r2SCAN gives Li3InNb8O22(01-1) in #1 a surface energy of 0.77 J/m2.

r2SCAN+rVV10 gives Sc3AsTe3(310) in #214 a surface energy of 0.65 J/m2.

r2SCAN predicts that SrPt2InGe(102) in #129 has a surface energy of 0.92 J/m2.

r2SCAN gives HfVW(001) in #74 a surface energy of 2.66 J/m2.

r2SCAN+rVV10 predicts that the (111) surface of AsSe2 in C2/m has a surface energy of 0.32 J/m2.

r2SCAN+rVV10 gives the (101) surface of Ca3Al2O6 in I4/mmm a surface energy of 1.23 J/m2.

r2SCAN gives Ag8CuHg4Ge3O16(1-10) in #1 a surface energy of 0.40 J/m2.

r2SCAN predicts that Sr3Sb2O8(10-11) in #166 has a surface energy of 1.08 J/m2.

r2SCAN+rVV10 gives Sr2Ga2O5(100) in #61 a surface energy of 1.18 J/m2.

r2SCAN predicts that ordered V3Ge0.5Si0.5(321) in #200 has a surface energy of 2.64 J/m2.

r2SCAN+rVV10 predicts that Al8BiAs7(331) in #216 (remark: may be polar) has a surface energy of 1.08 J/m2.

r2SCAN gives NbWO5(11-2) in #15 a surface energy of 0.64 J/m2.